Computed values

α-quartz SiO₂, magnesium–hafnium complex (Mg_Si–Hf_Si), minimum-energy configuration at every charge state | r²SCAN (remark: the pair may not be bound; not checked against measurements) | lowest principal value of the elastic dipole (positive if it expands the crystal) (charge -2, Fermi level at the valence band top): 1.5 eV | middle principal value of the elastic dipole (positive if it expands the crystal) (charge -2, Fermi level at the valence band top): 6.6 eV | highest principal value of the elastic dipole (positive if it expands the crystal) (charge -2, Fermi level at the valence band top): 16.1 eV
Cr at the coincidence interface of Ru(0001) with O-terminated α-quartz SiO2(0001), most stable interstitial site, one solute atom per 0.82 nm², matched at 13:4 surface cells, rotated by 13.9°, SiO2 strained by -0.9% and -0.9% | r²SCAN (remark: not checked against measurements; an idealized interface, with no sites tried inside the SiO2) | segregation energy from a substitutional site in bulk Ru (negative if bound): -2.11 eV
hydroxylated monoclinic HfO₂ (1̄11) with terminal and bridging OH densities of 2.3 and 2.3 nm⁻² respectively, reaction O-BCl2* + H2O → O-BCl(OH)* + HCl (co-reactant's ligand exchange; following O-H* + BCl3 → O-BCl2* + HCl; the grafted B is bonded to two O of the surface), simulation box cross-sectional area: 1.31 nm2 | r²SCAN+rVV10 (remark: not checked against measurements; the reference surface relaxed to a lower form) | adsorption energy before reaction (negative if bound): -1.30 eV | reaction energy (from the separated reactants to the separated products, at the best site found): -0.28 eV
the reaction ZrCp2Cl2* + AlI3* → ZrCp2Cl* + AlClI3* on Al-terminated D023-ZrAl3(110) | harmonic transition-state theory on RPBE//rev-vdW-DF2 (remark: a lower minimum lies just before the saddle; only an estimate, as no saddle converged; further bonds break past the saddle) | log10 of the forward rate constant in s⁻¹ (200 °C, per site at unit coverages): 5.1 | log10 of the forward rate constant in s⁻¹ (300 °C, per site at unit coverages): 6.4 | log10 of the forward rate constant in s⁻¹ (400 °C, per site at unit coverages): 7.3